Simulation summary

double perovskite Ba2MgMoO6
functional: DFT (r2SCAN)
density ρ: 6.14 g/cc
formation energy with respect to competing phases: -38 meV per atom
energy of cohesion: 5.74 eV per atom

Ca2C (space group C2/m)
functional: DFT (r2SCAN)
density ρ: 1.72 g/cc
energy of cohesion: 3.98 eV per atom
density of states at the Fermi energy: 0.83 per eV per atom

Cu2ZrOI4 (space group #71)
functional: r2SCAN+rVV10
density ρ: 5.54 g/cc
formation energy with respect to competing phases: 103 meV per atom
energy of cohesion: 3.90 eV per atom

Li5Zn2P3 (space group #156)
functional: DFT (r2SCAN)
density ρ: 2.96 g/cc
formation energy with respect to competing phases: 24 meV per atom
energy of cohesion: 2.79 eV per atom

IrPd6Pt9P2 (space group #8)
functional: DFT (r2SCAN)
density ρ: 16.39 g/cc
formation energy with respect to competing phases: 43 meV per atom
energy of cohesion: 5.17 eV per atom
density of states at the Fermi energy: 0.98 per eV per atom

Li2Al2Te3Se (space group #5)
functional: r2SCAN+rVV10
density ρ: 3.95 g/cc
formation energy with respect to competing phases: 8 meV per atom
energy of cohesion: 3.54 eV per atom

LaPd2Pt (space group #123)
functional: r2SCAN+rVV10
density ρ: 12.39 g/cc
formation energy with respect to competing phases: 31 meV per atom
energy of cohesion: 5.67 eV per atom
density of states at the Fermi energy: 0.27 per eV per atom

SrCu2Al (space group #166)
functional: DFT (r2SCAN)
density ρ: 4.75 g/cc
formation energy with respect to competing phases: -35 meV per atom
energy of cohesion: 3.55 eV per atom
density of states at the Fermi energy: 0.44 per eV per atom